[HSE06] Y6ZnS5 (C2/m, No. 12): theoretical electronic band gap = 0.00 eV